First-principles data

Within HSE06 (relaxed in HSE06), V_O defect in amorphous In-Al-Zn oxide, In/Al/Zn = 3/1/2 (over 21 sampled electron-trap-capable sites, E$_C$ − E$_F$ = 0 eV) (remark: a learned potential made the glass; not checked against measurements) is found to have a fraction of sites with stable charge state +2 of 67 % and a fraction of sites with stable charge state 0 of 33 %.
Within DFT-r2SCAN, an O vacancy in amorphous In-Y oxide (In:Y = 5:1) (11 sampled sites that can trap electrons, Fermi level at the conduction band minimum) (remark: a learned potential made the glass; not checked against measurements) is found to have a fraction of sites with stable charge state +2 of 91 % and a fraction of sites with stable charge state 0 of 9 %.